{"compound": "BaSrTiSe4", "space_group": "P21/m", "method": "r2SCAN + SOC", "undoped Seebeck coefficient with scattering by density of states (900 K) [μV/K]": 435}